{"formula": "bare RuAl(110)", "case": "surface Ru atom (bonded to 6 Al and 4 Ru, and to C and Pt of the adsorbate; 0.2 Å above the adsorbate-free surface's top heavy atom) beside reacted Pt(MeCp)Me3 (split into C8H12Pt (on Al and Ru), CH3 (on Al and Ru) and H (on Ru)), coverage 1.00 per nm²", "xc": "PBEsol ΔSCF on r2SCAN+rVV10 geometries", "remark": "its lab check passed, but had no case like this; other products may be lower", "core-level Ru 3d5/2 binding-energy shift (relative to the substrate's own line) [eV]": 0.31}